Q: What does r²SCAN+D3(BJ) give for SiSe2 (Pa-3)?
A: The DOS within ~0.4 eV of E_F is 0.338 states/eV per atom.

Q: What does PBEsol give for SnTe2 (Fd-3m)?
A: The formation energy from the elements is -0.09 eV per atom.